At the harmonic transition-state theory on optB88-vdW//rev-vdW-DF2 level, the elementary step CH3NC(CH3)NCH* + O* → CH3NC(CH3)NC* + OH* on Rh(111) (remark: the same calculation in rev-vdW-DF2 missed its lab check on barriers) shows a log10 of the forward rate coefficient in s⁻¹ per surface site at 200 °C, for unit coverages of the reactants of -1.1, a log10 of the forward rate coefficient in s⁻¹ per surface site at 300 °C, for unit coverages of the reactants of 1.5, a log10 of the forward rate coefficient in s⁻¹ per surface site at 400 °C, for unit coverages of the reactants of 3.4 and a log₁₀(k_−1/s⁻¹), reverse step, per site with θ = 1 for each reacting adsorbate, T = 300 °C of 1.1.